{"formula": "Ti₄Ni₃Ga", "sg": "R-3m", "xc": "DFT-r2SCAN", "resistivity times mean free path along worst axis [×10⁻¹⁶ Ω m²]": 35.4}
{"formula": "HfPd3", "sg": "R-3m", "xc": "DFT-r2SCAN", "resistivity times mean free path along worst axis [×10⁻¹⁶ Ω m²]": 34.8}
{"formula": "Ca₂Pd₂Ga", "sg": "C2/c", "xc": "DFT-r2SCAN", "resistivity times mean free path along worst axis [×10⁻¹⁶ Ω m²]": 51.7}
{"formula": "LuIrGe", "sg": "Pnma", "xc": "DFT-r2SCAN", "resistivity times mean free path along worst axis [×10⁻¹⁶ Ω m²]": 46.1}
{"formula": "Ba3Fe2SnO9", "sg": "P-3m1", "xc": "r2SCAN+U", "resistivity times mean free path along worst axis [×10⁻¹⁶ Ω m²]": 60.9, "spin polarisation of current [%]": 89}
{"formula": "Sr₂MgPd₃Ge₄", "sg": "P-4m2", "xc": "DFT-r2SCAN", "resistivity times mean free path along worst axis [×10⁻¹⁶ Ω m²]": 26.1}
{"formula": "Nd₃Ni₁₃B₂", "sg": "P6/mmm", "xc": "DFT-r2SCAN", "resistivity times mean free path along worst axis [×10⁻¹⁶ Ω m²]": 23.7}
{"formula": "LaIr₄Ge₆", "sg": "I-42m", "xc": "DFT-r2SCAN", "resistivity times mean free path along worst axis [×10⁻¹⁶ Ω m²]": 742}
{"formula": "Ca₂Ni₃Ge", "sg": "P6₃/mmc", "xc": "DFT-r2SCAN", "resistivity times mean free path along worst axis [×10⁻¹⁶ Ω m²]": 31.5}
{"formula": "Cr₄TiTe₈", "sg": "P-3m1", "xc": "r2SCAN+rVV10", "resistivity times mean free path along worst axis [×10⁻¹⁶ Ω m²]": 75.1, "spin polarisation of current [%]": 32}
{"formula": "PaTi₆Sn₄", "sg": "R-3m", "xc": "DFT-r2SCAN", "resistivity times mean free path along worst axis [×10⁻¹⁶ Ω m²]": 38.4, "spin polarisation of current [%]": 9}
{"formula": "Mg₁₆Al₁₂F", "sg": "Cm", "xc": "DFT-r2SCAN", "resistivity times mean free path along worst axis [×10⁻¹⁶ Ω m²]": 25.2}
{"formula": "V₆ZnAl", "sg": "Amm2", "xc": "DFT-r2SCAN", "resistivity times mean free path along worst axis [×10⁻¹⁶ Ω m²]": 28.9}
{"formula": "Sr₂Pt₄BiAs₃", "sg": "P-4m2", "xc": "DFT-r2SCAN", "resistivity times mean free path along worst axis [×10⁻¹⁶ Ω m²]": 39.1}
{"formula": "La₂AgSb₄", "sg": "P-4m2", "xc": "r2SCAN+rVV10", "resistivity times mean free path along worst axis [×10⁻¹⁶ Ω m²]": 93.2}
{"formula": "La₂RhZn₁₆", "sg": "R3m", "xc": "DFT-r2SCAN", "resistivity times mean free path along worst axis [×10⁻¹⁶ Ω m²]": 21.5}